nitrogen vacancy in a stack of (010)-oriented monoclinic ZrO₂ between two TiN(001) electrodes, at interface 1, in the electrode monolayer next to the oxide, with 5 Ti–defect bonds, 9.2×10¹³ cm⁻² by DFT-r2SCAN (remark: one site in one model; not checked against measurements) -> defect formation energy at the electrode Fermi level, referenced to N₂ molecules 2.91 eV
O substituting for N in a TaN(001)/monoclinic HfO₂(001)/TaN(001) stack, in the electrode, 4.3 Å from interface 1, coordinated by 6 Ta, 7.5×10¹³ cm⁻² by DFT-PBEsol (remark: one site in one model; includes a wider rearrangement of the stack; not checked against measurements) -> ΔEf at the gate-electrode Fermi level, O₂ and N₂ molecules as references -1.03 eV
Ti in place of Hf in the a-HfO₂ stack between TiN(001) electrodes, interface 1, 2.1 Å from the electrode's outermost plane, site bonded to 1 N and 5 O, 8.6×10¹³ /cm² by LAK (remark: one site in one model; not checked against measurements) -> formation energy at the electrode's Fermi level (against hcp Ti and hcp Hf) 0.57 eV
interstitial N in a stack of orthorhombic Hf0.5Zr0.5O2 between TiN(111) electrodes, interface 1, 1.4 Å from the electrode's surface plane, 6.3×10¹³ /cm² by LAK (remark: one site in one model; far spins add noise; not checked against measurements) -> defect formation energy at the electrode Fermi level, referenced to N₂ molecules -3.91 eV